Simulation summary

| formula | space group | method | mean nearest-neighbour (NN) distance of tellurium for a coordination number of 2 [Å] |
|---|---|---|---|
| Ga2TeS2 | P1 | DFT-PBE | 2.610 |